First-principles data

GGA-PBEsol predicts that a (0001)-oriented surface of C40 CrSi2 (4.2 Å film) has a vacuum work function of 4.64 eV. Measurements on CrSi2 (P6222) find a work function of 3.7 eV.
LDA gives C4SiSn3 (space group P-43m) a Vickers hardness (empirical model) of 18.05 GPa, a polycrystalline longitudinal sound velocity of 7.048 km/s, an aggregate shear-wave velocity VS of 4.284 km/s and a θD from elastic constants of 587.8 K.